compound & symmetry & case & functional & remark & result \\
\hline
PH$_2$⁻ + SiH$_3$⁺ ion-pair channel of gas-phase PH$_2$(SiH$_3$) under electron impact & - & - & B2GP-PLYP-D3(BJ)//ωB97X-D3(BJ) & not checked against measurements & thermodynamic threshold (T = 0 K) 9.86 eV \\
near-interfacial V_O defect containing 2 added H atoms, m-HfO$_2$(001) on a-SiO$_2$ & - & located in the monoclinic-phase HfO$_2$, 1.5 Å off interface #1 & HSE06 & one site in one model & total spin moment in charge state +2 0.00 μB \\
gaseous PH2(vinyl)⁺ & - & doublet, cation of: vinylphosphine & ωB97X-D3(BJ) & - & net atomic charge of phosphorus in the Hirshfeld scheme 0.48 e; net Hirshfeld charge on each monatomic H ligand of the central P 0.10 e; Hirshfeld charge on the vinyl group 0.33 e; Hirshfeld spin population on the P atom 0.62; Hirshfeld spin density on each terminal H of the central P atom 0.03; Hirshfeld spin density on the vinyl ligand 0.31 \\
W(CO)$_6$/hydroxylated bixbyite Y$_2$O$_3$(111), bridging OH density 3.1 nm⁻² & - & adsorbed without dissociation, 0.52/nm² & r²SCAN+rVV10 & - & net atoms-in-molecules (Bader) charge on the adsorbate -0.37 e; adsorption-induced change in vacuum level, ΔE$_{vac}$ 1.18 eV \\
the reaction MoO2I* → MoO2* + I* on Si-terminated Mo3Si(110) & - & - & optB88-vdW//rev-vdW-DF2 & this method puts whole depositions too far uphill & reaction energy with each species adsorbed separately -0.03 eV \\
clean (010) surface of β-Ga$_2$O$_3$ & - & Cl atom (in Cl3Hf; bonded to Hf) of the adsorbed product of the step HfCl4 → HfCl3* + Cl*, surface concentration Γ = 0.73 nm⁻² & HSE06 ΔSCF on r²SCAN+rVV10 geometries & its lab check passed, but had no case like this; the surface is metastable, as it has a lower form; the product may have lower forms & chlorine 2p3/2 ionisation energy referred to the adsorbate-free surface's vacuum level after calibration against a single measured line 205.24 eV \\
H-transfer step from adsorbed CH$_3$CH$_2$CH to the Mo(321) surface, CH$_3$CH$_2$CH* → CH$_3$CH$_2$C* + H* & - & - & rev-vdW-DF2 & - & length of the breaking C-H bond in the transition state 1.38 Å; absolute value of the transition-state imaginary frequency, frozen slab 518 1/cm; Bader charge on the adsorbate in the transition state (net) -0.98 e; zero-point energy contribution to the forward activation barrier -0.11 eV \\
aqueous cleavage of the Si-O bond of Si(CH3)3-OSi(OH)3 (a cluster model of a silylated oxide or low-k film) by HF with acetic acid & - & associative reaction path, 1 M etchant as a preformed complex, 3 added explicit waters & PBE0-D3(BJ)/SMD//B3LYP-D4 & this method missed its lab check & ΔG‡(25 °C, largest rise from reactants or any earlier minimum) 92.9 kJ/mol; log₁₀(k$_{TST}$/s⁻¹) per bond (25 °C, [preassociated etchant] = 1 M) -3.5 \\
ZrHfO$_4$ & Pc & defect pair of a carbon substitutional on oxygen and a vacancy on the oxygen sublattice, polar orthorhombic phase, Hf and Zr in alternate (001) planes, charge +1, spin 1/2, on the O site with 2 Hf and 2 Zr at a mean 2.19 Å and the O site with 2 Hf and 2 Zr at a mean 2.19 Å, about C1 symmetry, nucleus: Hf with 7 O at 2.03 to 2.26 Å, 4.45 Å from the atom with the most spin & r²SCAN on HSE06 geometries & this charge is never the stable one & integrated spin magnetization in the atom's Voronoi volume 0.007 electrons \\
HfO$_2$($\bar{1}$11) (monoclinic, clean surface) & - & surface Hf atom (bonded to 6 O, and to F of the adsorbate; 0.8 Å below the adsorbate-free surface's top heavy atom) beside reacted ClF3 (split into ClF (on O) and 2 × F (on Hf)), surface concentration Γ = 0.76 nm⁻² & PBEsol ΔSCF on r²SCAN+rVV10 geometries & its lab check passed, but had no case like this; its calibration, in a metal, may not carry over; other products may be lower; less sure for a transition metal in a compound & hafnium 4f7/2 ionisation energy referred to the adsorbate-free surface's vacuum level after calibration against a single measured line 21.19 eV \\
the aqueous equilibrium [Cu(CH2N5)(H2O)5]⁺ ⇌ [Cu(CH2N5)(OH)(H2O)3] + H2O + H⁺ & - & ligand, in any protonation state: 5-aminotetrazolate & LC-ωPBE-D3(BJ)/SMD//B3LYP-D4 with no outer waters and a literature proton hydration energy & the same calculation in ωB97M-V/SMD missed its lab check; the method's mean absolute error on like measurements is 4.1 log units & dissociation constant (pKa, 25 °C) 6.5 \\
gas-phase oxidative addition of HCl to Ir(CH$_2$CHCH$_2$)(CO)$_2$ to form IrH(CH$_2$CHCH$_2$)Cl(CO)$_2$ & - & - & ωB97M-V//ωB97X-D3(BJ) & - & Eckart-barrier tunneling enhancement factor at the highest saddle point at 100 °C 1.3; Eckart-barrier tunneling enhancement factor at the highest saddle point at 200 °C 1.2; Eckart-barrier tunneling enhancement factor at the highest saddle point at 300 °C 1.1; Eckart-barrier tunneling enhancement factor at the highest saddle point at 400 °C 1.1 \\